DFT results

We ran LDA on trigonal PbSbAsO₆ (P3̄1c) (remark: doubtful: it includes the strain energy of another functional's geometry) and found that its energy relative to the composition-weighted average of PbAs₂O₆ and PbSb₂O₆ in their P3̄1m forms is 12.15 meV/atom.